Calculated properties

1. Zn0.4375Cd0.5625S0.5625Te0.4375/GaAs0.4375P0.1875Sb0.375 on InP(110): HSE06+SOC valence-band offset (Zn$_{0.4375}$Cd$_{0.5625}$S$_{0.5625}$Te$_{0.4375}$ minus GaAs$_{0.4375}$P$_{0.1875}$Sb$_{0.375}$) -0.848 eV, calculated E$_{g}$(Zn$_{0.4375}$Cd$_{0.5625}$S$_{0.5625}$Te$_{0.4375}$) 1.529 eV, calculated E$_{g}$(GaAs$_{0.4375}$P$_{0.1875}$Sb$_{0.375}$) 0.652 eV
2. P4/mmm TaRu(101) on I4/mmm Sr2TiO4(001): r2SCAN+rVV10 d$_{min}$ (film–substrate) 1.91 Å, potential step due to the interface dipole 3.59 eV
3. phosphorene/SnSe$_{2}$ heterobilayer: r2SCAN+rVV10 (remark: unreliable, as it has next to no gap) binding energy per unit area 16.20 meV/Å², interlayer distance 3.426 Å, interface dipole barrier -0.107 eV
4. monoclinic TaSb$_{2}$(20$\bar{1}$) on cubic InAs(110): r2SCAN+rVV10 with HSE06 band edges (remark: this method failed a lab check: a barrier's change between two metals on one substrate) n-type SBH -0.25 eV, p-type SBH 0.54 eV
5. Ru$_{3}$Sr/Al$_{2}$O$_{3}$ stack: DFT-r2SCAN (remark: a learned potential made the glass) workfunction of the detached gate metal 2.444 eV, unrelaxed work of adhesion 1.867 J m-2
6. trigonal ZrTe$_{2}$(0001) on tetragonal HfO$_{2}$(101): r2SCAN+rVV10 with HSE06 band edges (remark: this method failed a lab check: a barrier's change between two metals on one substrate) n-type SBH 3.16 eV, p-type SBH 3.14 eV
7. largely disordered RuSc on amorphous ZrO2: DFT-r2SCAN (remark: a learned potential made the glass) workfunction of the detached gate metal 3.298 eV, unrelaxed work of adhesion 4.960 J m-2
8. BN(0001) (layered boron nitride structure)/Zn(0001) interface: r2SCAN+rVV10 with HSE06 band edges n-type SBH 2.88 eV
9. cubic CuBr(110)/tetragonal AlGaAs$_{2}$(100) [zincblende (110)] junction, lattice match 3: r2SCAN+rVV10 with dielectric-dependent hybrid r2SCAN band edges (remark: this method missed its lab check) valence-band offset (CuBr minus AlGaAs$_{2}$) -0.80 eV, conduction-band offset (CuBr minus AlGaAs$_{2}$) 0.02 eV
10. cubic VN(100) on cubic ZrRu(100): r2SCAN+rVV10 W$_{sep}$ 3.42 J m-2, d$_{min}$ (film–substrate) 2.21 Å, contact potential V$_{c}$ -0.50 eV
11. LaPd3 on 4H-SiC(000-1): DFT-r2SCAN interfacial energy per unit area (γ$_{int}$) 1.01 J m-2
12. P-3m1 PtS2(0001) on Fm-3m LiI(100): r2SCAN+rVV10 W$_{sep}$ 0.22 J m-2, d$_{min}$ (film–substrate) 3.63 Å, potential step due to the interface dipole 0.31 eV
13. F-43m GaP(110) on R-3c Ga2O3(01-12): r2SCAN+rVV10 with HSE06 band edges valence-band offset (GaP minus Ga$_{2}$O$_{3}$) 3.20 eV, conduction-band offset (GaP minus Ga$_{2}$O$_{3}$) 0.78 eV
14. P4/mmm FePt(100) on P42/mnm MoO2(100): r2SCAN+rVV10 d$_{min}$ (film–substrate) 1.82 Å, contact potential V$_{c}$ -2.36 eV
15. tetragonal NbTe$_{4}$(100) on tetragonal InGaP$_{2}$(100) [zincblende (110)]: r2SCAN+rVV10 with HSE06 band edges (remark: this method failed a lab check: a barrier's change between two metals on one substrate) n-type SBH 1.04 eV, p-type SBH 0.74 eV
16. Gd$_{5}$Si$_{3}$ on a Si(001) substrate, with segregated Sc: DFT-r2SCAN interfacial energy per unit area (γ$_{int}$) 0.04 J m-2
17. RhIn on an AlGaN$_{2}$(10$\bar{1}$0) substrate: r2SCAN with HSE06 band edges (remark: this method failed its lab check) n-type SBH 2.43 eV, p-type SBH 1.76 eV
18. cubic TiIr$_{3}$(111) on palmierite-type Sr$_{3}$V$_{2}$O$_{8}$(0001): r2SCAN+rVV10 (remark: this method failed a lab check: work of separation) W$_{sep}$ 1.19 J m-2
19. the interface of Al0.25Ga0.75As on GaAs(001): DFT-HSE06 valence-band offset (Al$_{0.25}$Ga$_{0.75}$As minus GaAs) -0.13 eV, conduction-band offset (Al$_{0.25}$Ga$_{0.75}$As minus GaAs) 0.19 eV
20. Y$_{3}$Sb/HfO$_{2}$ stack: DFT-r2SCAN (remark: a learned potential made the glass) workfunction of the detached gate metal 2.978 eV
21. Ti$_{3}$Ir on a diamond(001) substrate: r2SCAN with HSE06 band edges (remark: this method failed its lab check) n-type SBH 3.30 eV, p-type SBH 1.99 eV
22. GaN with a Nb$_{0.7}$Si$_{0.3}$O$_{2.35}$ overlayer: r2SCAN with hybrid band edges (remark: a learned potential made the glass; this method failed a lab check: barrier for electrons) electron tunneling barrier 1.079 eV
23. La$_{2}$SiO$_{5}$($\bar{1}$01) (X1 oxyorthosilicate type)/Pd(111) interface: r2SCAN+rVV10 with HSE06 band edges n-type SBH 3.44 eV
24. P63/mmc Tl(0001) on R-3 ScCl3(0001): r2SCAN+rVV10 with HSE06 band edges (remark: this method failed a lab check: a barrier's change between two metals on one substrate) n-type SBH 0.72 eV, p-type SBH 4.43 eV
25. 1L-SnSe$_{2}$ contacted by Cu(110): r2SCAN+rVV10 (remark: the sheet didn't stay whole) rigid work of separation 3.518 J m-2, interlayer distance 1.561 Å, contact work function 4.502 eV, vacuum level with the sheet relative to that without it 0.844 eV
26. orthorhombic Ag$_{3}$AsS$_{4}$(010)/X$_{1}$-La$_{2}$SiO$_{5}$(10$\bar{1}$) junction: r2SCAN+rVV10 with HSE06 band edges valence-band offset (Ag$_{3}$AsS$_{4}$ minus La$_{2}$SiO$_{5}$) 1.35 eV, conduction-band offset (Ag$_{3}$AsS$_{4}$ minus La$_{2}$SiO$_{5}$) -3.30 eV
27. crystalline Ta$_{3}$WN$_{4}$/ZrO$_{2}$ stack: DFT-r2SCAN (remark: a learned potential made the glass) workfunction of the detached gate metal 4.857 eV, unrelaxed work of adhesion 1.395 J m-2
28. interface of La$_{x}$Y$_{1-x}$ScO$_{3}$ (x = 0.5) with PbSn$_{x}$Ti$_{1-x}$O$_{3}$ (x = 0.5) grown on PbSn$_{0.5}$Ti$_{0.5}$O$_{3}$(001): a dielectric-dependent hybrid+SOC valence-band offset (La$_{0.5}$Y$_{0.5}$ScO$_{3}$ minus PbSn$_{0.5}$Ti$_{0.5}$O$_{3}$) -0.815 eV, calculated E$_{g}$(La$_{0.5}$Y$_{0.5}$ScO$_{3}$) 6.299 eV, calculated E$_{g}$(PbSn$_{0.5}$Ti$_{0.5}$O$_{3}$) 3.298 eV
29. zircon-type ZrSiO$_{4}$(110)/hexagonal BaAgP(10$\bar{1}$0) junction: r2SCAN+rVV10 with HSE06 band edges valence-band offset (ZrSiO$_{4}$ minus BaAgP) -5.15 eV, conduction-band offset (ZrSiO$_{4}$ minus BaAgP) 0.61 eV
30. interface of KTa$_{x}$Nb$_{1-x}$O$_{3}$ (x = 0.75) with LaAl$_{x}$In$_{1-x}$O$_{3}$ (x = 0.25) grown on LaAl$_{0.25}$In$_{0.75}$O$_{3}$(001): a dielectric-dependent hybrid+SOC (remark: this method failed a lab check: barrier for electrons) conduction-band offset (LaAl$_{0.25}$In$_{0.75}$O$_{3}$ minus KTa$_{0.75}$Nb$_{0.25}$O$_{3}$) 1.932 eV
31. tetragonal AlInAs$_{2}$(001) [zincblende (100)]/cubic CuBr(100) junction, lattice match 2: DFT-HSE06 (remark: not checked against measurements) valence-band offset (AlInAs$_{2}$ minus CuBr) -0.10 eV, conduction-band offset (AlInAs$_{2}$ minus CuBr) -0.87 eV
32. Pt$_{3}$Au/ZrO$_{2}$ stack: DFT-r2SCAN (remark: a learned potential made the glass; this method failed a lab check: effective work function on HfO₂) metal gate effective work function 5.015 eV